Calculated properties

Formula, System, Method, Remark, Electronic free energy relative to AbC AcB stacking with 3×10¹³ electrons per cm² [meV per unit cell]
an antiparallel bilayer of ZrSe2 midway between AbC AcB and AbC BaC stacking, "sites lettered from the bottom, anions in capitals, doped by two symmetric gates, carriers at 300 K, atoms held fixed", LDA, not checked against measurements, 11.81